Calculated properties

At the r2SCANh level, Ag2ZnGeSe4 (I-4) shows a computed widest gap in the density of states around E_F of 1.276 eV and a computed electronic gap between occupied and empty levels of 1.276 eV.
According to HSE06, a (110) slab of tetragonal CrTiZrN3 (I4mm) (6.5 Å slab) (remark: doubtful: the k-mesh, or the interpolation on it, may be too coarse) has a work function φ of 2.73 eV.
According to PBEsol, a (100) film of Pt2AgZn2 (about 7 Å thick (on the ordered crystal's own axes), with Pd for the outermost Pt) has a work function φ of 4.49 eV.
At the r2SCAN level, a (110) slab of cubic Cs2AgFeCl6 (7.1 Å slab) (remark: not the ground state) shows a magnetic moment of 0.50 Bohr magnetons per atom.
According to PET-OMAD-S (machine-learned potential), a neutral Pt vacancy defect (next to 6 Pt, 5 Rh and 1 Ru) in monoclinic RuRh2Pt6 (C2/m) (pure-element reservoirs, 36-atom supercell) has a formation energy E_f of 1.48 eV.
According to AK13, a neutral O vacancy defect (next to 2 Mn and 1 Pd) in monoclinic MnPdO4 (C2/m) (36-site supercell) (remark: not the ground state) has a net spin magnetisation per cell of 18 Bohr magnetons and a largest on-site spin moment of 3.218 Bohr magnetons.
According to optB88-vdW, the (11-20) surface of Ti2GaC (R3m) (4.6 Å film) has a work function φ of 3.63 eV.
At the HISS+SOC level, a (0001)-oriented film of Ca (≈13-Å-thick layer) shows a work function φ of 3.20 eV.
According to HSE12s, a (110) slab of orthorhombic WPt2Ge3 (Pmc2_1) (10.1 Å slab) (remark: doubtful: it includes the strain energy of another functional's geometry) has a specific surface energy of 1.71 J/m².
At the HSE06 level, a (10-10) slab of hexagonal Ti6CuTe2 (P-62m) (6.1 Å slab) shows a computed band gap of 0.00 eV.
According to PET-OMat-S (machine-learned potential), Zn substituting for Ge in Fe3Ge (Fm-3m) (1 in 8) has a substitution energy of 0.70 eV.
At the r2SCAN level, the neutral B self-interstitial in tetragonal V5B2Ge (I4/mcm) (32-site supercell) shows a greatest distance moved by any host atom of 0.287 Å.
At the r2SCAN+SOC level, a C dopant on a N site (site 5 of 7) in rhombohedral Hf4Ti3N7 (R3m) (14.3% C doping) shows a density of states within about 0.4 eV of the Fermi energy of 0.323 states/eV per atom.
According to r2SCAN, the (11-20) surface of Sc2InSe (R-3m) (7.3 Å film) has an average nearest-neighbour interatomic distance of 2.723 Å, a vertical distance between the film's topmost and bottommost nuclei of 6.182 Å and a shortest interatomic distance of 2.621 Å.
According to PBEsol, the (101) surface of Mo2Ni (I4/mcm) (5.5 Å film) has a density of states within about 0.2 eV of the Fermi energy of 1.121 states/eV per atom.
At the MVS level, monoclinic Ta2NbVO10 (Pm) shows a harmonic average of the effective mass of holes over crystal directions of 1.366 m_e.
At the r2SCAN level, a neutral Te vacancy defect (site 6 of 6) in monoclinic MgCd4HgTe6 (Cm) (pure-element reservoirs, 36-atom supercell) shows a formation energy E_f of 2.03 eV.
According to HSE06, neutral antisite Sn on the Pb sublattice (site 2 of 5) in monoclinic Pb5SnS3Se3 (Pm) (24-site supercell) has a computed widest gap in the density of states around E_F of 0.471 eV and a computed electronic gap between occupied and empty levels of 0.471 eV.
According to r2SCAN, a Te dopant on a Se site (site 2 of 3) in monoclinic SnPSe3 (P2_1/c) (1 in every 24 substituted) has a substitution energy of 0.44 eV.
At the r2SCAN level, a (010) slab of monoclinic Y6N5F (C2/m) (5.2 Å slab) shows a work function φ of 2.72 eV.
According to HSE06, monoclinic Be2Si2NAs3 (C2) has a computed band gap of 1.44 eV.
According to HSE06, a neutral Nb vacancy defect in a sheet of NbMoSe4 (36-site supercell) has a density of states within about 0.4 eV of the Fermi energy of 0.321 states/eV per atom.
At the TASK level, a (11-20) slab of trigonal SrGaSiH (P3m1) (6.2 Å slab) (remark: doubtful) shows a work function φ of 3.67 eV.
According to r2SCAN, tetragonal Ba2AuGa3Al4 (P-4m2) has a lattice parameter a of 4.543 Å and a c-axis lattice parameter of 11.00 Å.